When LuO2Tl (P6_3/mmc) is calculated with r2SCANh, the computed band gap is 2.0 eV.
We ran r2SCANh on LiBeSb (P63mc) and found that its computed band gap is 1.5 eV.
We ran r²SCAN on CuFeO2 (Pna2_1) and found that its computed band gap is 0.8 eV. In experiments on CuFeO2 (delafossite, R-3m), the band gap is 1.5 eV (indirect, approximate).
We ran r2SCAN+rVV10 on LiS4SnTa2 (R-3m) and found that its computed band gap is 0.0 eV.
When Ag(BF4)F (P4/n) is calculated with HSE, the computed band gap is 2.9 eV.
When SnSr2 (Pnma) (start: r²SCAN) is calculated with GW (G0W0@r2SCAN), the computed band gap is 0.8 eV.
When Rb2PtBr6 (P63mc) is calculated with r2SCAN+rVV10, the computed band gap is 1.7 eV.
We ran r2SCAN+U on WCl3 (R-3) and found that its computed band gap is 4.2 eV.